Crystal	Space group	Case	Theory	WF [eV]
Ti5GaSb2(101)	#140	6.9 Å thin film	hybrid DFT (HSE06)	3.72